[r²SCAN] Ca2AuGa4Al3 (space group P-4m2): Ga–Al nearest-neighbor distance = 2.49 angstrom, Au–Ga nearest-neighbor distance = 2.62 angstrom, Ca–Ga nearest-neighbor distance = 3.22 angstrom
[r²SCAN] D03 PrMg3: CIE 1976 lightness = 80, CIE a* = -9, b* = 3, chroma in the CIE L*a*b* colour space = 9
[r²SCAN] Sr3Zn2In (space group P4/mmm): R at λ = 450 nm = 63 %, R at λ = 550 nm = 63 %, R at λ = 633 nm = 61 %, R at λ = 650 nm = 61 %
[r²SCAN] AgZn2F6 (space group P42/mnm): maximum sphere-projected spin moment = 0.57 μB, ΔE (lowest non-altermagnetic order minus lowest altermagnetic order) = -12 meV per magnetic atom